Calculated properties

- triclinic TlSbS2, structure relaxed with r2SCAN+rVV10: DFT-r2SCAN (remark: of the electrons alone, at long wavelengths) n 3.03, optical anisotropy Δn 0.581
- tetragonal TlInSe2: RPBE computed minimum direct energy gap 1.00 eV; vs experiment: smallest direct gap = 1.36 eV (TlSe type, single crystal, forbidden direct transition, extrapolated to zero pressure, optical absorption)